Crystal & Space group & System & Theory & Result \\
\hline
Co7 Ge6 Ti4 & Im$\bar{3}$m, No. 229 & Sc$_{\mathrm{Ti}}$ defect, 1 in 8 & hybrid DFT (HSE06) & average DOS within approximately ±0.4 eV of the Fermi level 0.524 states/eV per atom \\
thallium(I) orthoborate & P6$_{3}$/m, No. 176 & Va$_{\mathrm{Tl}}^{0}$ defect, 28-atom cell & DD-PBE0 & theoretical widest DOS gap near the Fermi level E$_{F}$ 1.667 eV; theoretical E$_{LUMO}$ − E$_{HOMO}$ 0.000 eV \\